Calculated properties

DFT (r2SCAN) gives rhombohedral Al7P2AsSb4 (R3m) a density of 3.733 g/cm³, a mean distance to the nearest neighbour of 2.499 Å, a lattice constant a of 4.176 Å, a lattice constant c of 71.84 Å and a mean distance from the Al site to its 4 nearest neighbours of 2.563 Å. DFT (r2SCAN) predicts that MgNi2O4 (Cmcm) has a density of 5.545 g/cm³, a mean distance to the nearest neighbour of 1.917 Å, a lattice constant a of 2.851 Å, a lattice constant b of 9.319 Å, a lattice constant c of 9.275 Å and a mean distance from the Ni site to its 6 nearest neighbours of 1.954 Å. hybrid DFT (HSE06) predicts that monoclinic CuCdGaS3 (Cc) (ordering with P1 symmetry, 71% of pairs unlike) has a density of 4.509 g/cm³, a mean distance to the nearest neighbour of 2.323 Å, a lattice constant a of 6.807 Å, a lattice constant b of 11.65 Å, a lattice constant c of 6.800 Å and a β of the conventional cell of 111.0 °. DFT (r2SCAN) predicts that Mg6AgGa2 (P-62m) has a density of 3.690 g/cm³, a mean distance to the nearest neighbour of 2.848 Å, a lattice constant a of 7.858 Å, a lattice constant c of 3.308 Å and a mean distance from the Ag site to its 11 nearest neighbours of 2.923 Å. DFT (r2SCAN) predicts that cubic IrRuZnGa (F-43m) (+2% (110) biaxial strain) has a density of 12.81 g/cm³, a mean distance to the nearest neighbour of 2.589 Å, a shortest distance from Ga to its first shell of neighbours of 2.586 Å, a longest distance from Ga to its first shell of neighbours of 2.660 Å and a strain normal to the (110) plane of -1.653 %. DFT (r2SCAN) predicts that tetragonal Ag4Hg5Al (P4/mmm) has a density of 12.24 g/cm³, a mean distance to the nearest neighbour of 2.986 Å, a lattice constant a of 3.143 Å, a lattice constant c of 20.07 Å and a mean distance from the Hg site to its 12 nearest neighbours of 3.044 Å. DFT-PBEsol predicts that cubic Mn2Co21B6 (Fm-3m) (-1.5% (001) biaxial strain) has a density of 8.807 g/cm³, a mean distance to the nearest neighbour of 2.063 Å, a shortest distance from Mn to its first shell of neighbours of 2.301 Å, a longest distance from Mn to its first shell of neighbours of 2.301 Å and a strain normal to the (001) plane of 1.363 %. DFT (r2SCAN) predicts that IrPtCu2Al2 (Fmm2) has a density of 10.93 g/cm³, a mean distance to the nearest neighbour of 2.452 Å, a lattice constant a of 5.197 Å, a lattice constant b of 9.179 Å, a lattice constant c of 7.242 Å and a mean distance from the Ir site to its 9 nearest neighbours of 2.653 Å. DFT (r2SCAN) gives MoPt3 (P63/mmc) a density of 18.55 g/cm³, a mean distance to the nearest neighbour of 2.707 Å, a lattice constant a of 5.526 Å, a lattice constant c of 4.613 Å and a shortest distance from Pt to another atom of 2.688 Å. As measured, unstrained InTe (I4/mcm) has a density of 6.29 g/cm³ (298 K). DFT (r2SCAN) predicts that NaCl-type indium monotelluride (+2% axial strain in the [110] direction) has a density of 6.613 g/cm³, a mean distance to the nearest neighbour of 3.094 Å, a shortest distance from Te to its first shell of neighbours of 3.094 Å, a longest distance from Te to its first shell of neighbours of 3.137 Å and a mean transverse strain of -0.680 %. DFT-PBEsol predicts that orthorhombic FePdNi (Imm2) has a density of 10.00 g/cm³, a mean distance to the nearest neighbour of 2.527 Å, a lattice constant a of 2.627 Å, a lattice constant b of 3.501 Å, a lattice constant c of 7.978 Å and a shortest distance from Pd to another atom of 2.592 Å. rVV10 gives C16H8F2N2S2 (P21/c) a density of 1.640 g/cm³, a mean distance to the nearest neighbour of 1.242 Å, a lattice constant a of 8.065 Å, a lattice constant b of 6.064 Å, a lattice constant c of 14.05 Å and a β of the conventional cell of 103.1 °. DFT-PBEsol gives tetragonal LiIn5S4Se4 (P-42m) a density of 4.696 g/cm³, a mean distance to the nearest neighbour of 2.495 Å, a lattice constant a of 5.633 Å, a lattice constant c of 11.43 Å and a mean distance from the Li site to its 4 nearest neighbours of 2.438 Å. DFT-PBEsol gives orthorhombic FeMo4CoAl6 (Amm2) a density of 6.484 g/cm³, a mean distance to the nearest neighbour of 2.525 Å, a lattice constant a of 6.285 Å, a lattice constant b of 4.184 Å, a lattice constant c of 12.87 Å and a mean distance from the Mo site to its first shell of neighbours of 2.786 Å. DFT-PBEsol gives ScPt2Zn (Fm-3m) a density of 13.32 g/cm³, a mean distance to the nearest neighbour of 2.726 Å, a lattice constant a of 6.295 Å and a mean distance from the Pt site to its 8 nearest neighbours of 2.726 Å. DFT-PBEsol predicts that Ir7Pd2 (P-62m) has a density of 20.12 g/cm³, a mean distance to the nearest neighbour of 2.621 Å, a lattice constant a of 7.431 Å, a lattice constant c of 2.689 Å and a mean distance from the Ir site to its first shell of neighbours of 2.738 Å.